DFT results

At the SCAN level, NiPbH₆ (R-3m) (remark: doubtful: it includes the strain energy of another functional's geometry) shows a heat of formation of 0.19 eV per atom. According to hybrid DFT (HSE06), Cd₄SnTe₅ (I4/mmm) (remark: doubtful: it includes the strain energy of another functional's geometry) has a heat of formation of -0.36 eV per atom. At the MACE-MPA-0 (machine-learned potential) level, TiPbC2 (P3m1) (remark: doubtful: it includes the strain energy of another functional's geometry) shows a heat of formation of 0.73 eV per atom. According to hybrid DFT (HSE06), YTaN₂O (P4mm) has a heat of formation of -1.94 eV per atom. At the SevenNet-0 (machine-learned potential) level, Mn2PdNi6 (C2/m) shows a heat of formation of -0.07 eV per atom. According to PET-OMat-S (machine-learned potential), Pb₂CdSnTe₄ (R3m) has a heat of formation of -0.35 eV per atom. According to DFT (PBEsol), Cr₃Mo₅ (Im-3m) has a heat of formation of 0.08 eV per atom. At the DFT (PBEsol) level, zinc-blende MgS shows a heat of formation of -1.41 eV per atom. In the lab, MgS (Fm-3m) shows a formation enthalpy of -346 kJ/mol, or -1.793 eV/atom (298.15 K).